Simulation summary

When BaMgAu2Zn2 in P-3m1 is calculated with hybrid DFT (HSE06), the N(E) within ~0.2 eV of EF is 0.413 states/eV per atom.

When MoTa3 in Immm (at 8 GPa) is calculated with LDA (VWN)+SOC, the N(E) within ~0.2 eV of EF is 0.915 states/eV per atom and the Fermi velocity averaged over the Fermi surface is 4.648 10⁵ m/s.

We ran DFT (r2SCAN) on Ag5Cu3 in P4/mmm (+0.75% uniaxial strain along [110]) and found that its N(E) within ~0.2 eV of EF is 0.267 states/eV per atom.

When Hf5Te in C2/m is calculated with SOGGA, the N(E) within ~0.2 eV of EF is 0.973 states/eV per atom.

When 9R Cu is calculated with DFT (LDA), the N(E) within ~0.2 eV of EF is 0.291 states/eV per atom, the Fermi velocity averaged over the Fermi surface is 10.37 10⁵ m/s and the structural energy difference ΔE relative to the fcc phase is 5.93 meV atom⁻¹.

When Ti3Ru in Cmcm is calculated with r2SCAN+SOC, the N(E) within ~0.2 eV of EF is 0.877 states/eV per atom and the ΔE relative to Immm is 44.26 meV atom⁻¹.

When B19 MoIr in Pmma is calculated with SOGGA11, the N(E) within ~0.2 eV of EF is 0.692 states/eV per atom and the Fermi velocity averaged over the Fermi surface is 5.685 10⁵ m/s.

When Al4BAs3Bi2 in R3m (on the lattice of Al4BAs3Sb2) is calculated with N12, the N(E) within ~0.2 eV of EF is 0.070 states/eV per atom.

When MgNb2Si2 in P4/mbm (on the lattice of MgMo2Si2) is calculated with HISS+SOC, the N(E) within ~0.2 eV of EF is 0.398 states/eV per atom.

When YZrCu2 in Fm-3m is calculated with rev-vdW-DF2, the N(E) within ~0.2 eV of EF is 1.370 states/eV per atom, the Fermi velocity averaged over the Fermi surface is 2.512 10⁵ m/s and the highest spin magnetic moment among all atomic sites is 0.000 μ_B.

We ran DFT (PBEsol) on MoAgNi2 in Pmm2 and found that its N(E) within ~0.2 eV of EF is 1.072 states/eV per atom, its Fermi velocity averaged over the Fermi surface is 2.473 10⁵ m/s, its G_VRH is 43.71 GPa, its aggregate Young's modulus Y (VRH) is 122.8 GPa, its Drude plasma energy ħω_p averaged over directions is 4.319 eV and its directionally averaged resistivity–mean free path product is 8.908 10⁻¹⁶ Ω m².

When ZrNiCu4 in F-43m is calculated with DFT (r2SCAN), the N(E) within ~0.2 eV of EF is 0.409 states/eV per atom and the directionally averaged resistivity–mean free path product is 29.76 10⁻¹⁶ Ω m².

When W7Cu in C2/m (on the lattice of W7Ag) is calculated with DFT (PBEsol), the N(E) within ~0.2 eV of EF is 0.504 states/eV per atom.

We ran r2SCAN+SOC on Ta3PtN in Pmmm and found that its N(E) within ~0.2 eV of EF is 0.611 states/eV per atom.

We ran DFT (LDA) on Ba3CoN2O in P4/mmm and found that its N(E) within ~0.2 eV of EF is 0.609 states/eV per atom, its spin polarisation near the Fermi level is 16.99 % and its highest spin magnetic moment among all atomic sites is 0.978 μ_B.

When Ta2V2WCr in P4mm is calculated with r2SCAN+rVV10, the N(E) within ~0.2 eV of EF is 1.103 states/eV per atom.